Computed values

Calculations on a Si-on-Ga substitution (SiGa) in tetragonal InGaN2 (P-4m2) (doped at 1 in 8, biaxially strained by -2% in the (001) plane) with PET-OMat-S (machine-learned potential) yield a substitutional energy of -1.34 eV.